First-principles data

NaFe2(HPO4)(PO4) in P-1 by r2SCAN+U -> average on-site IFC (Na) 43 N/m, average on-site IFC (Fe) 180 N/m, average on-site IFC (H) 205 N/m, average on-site IFC (P) 1016 N/m, average on-site IFC (O) 357 N/m
FeZr3F15 in R-3c, rhombohedral, at 300 K by r2SCAN+U -> median mean free path of heat-carrying phonons 12 nm, thermal-conductivity-weighted median phonon group velocity 3.1 km/s, median relaxation time of heat-carrying phonons 3.5 ps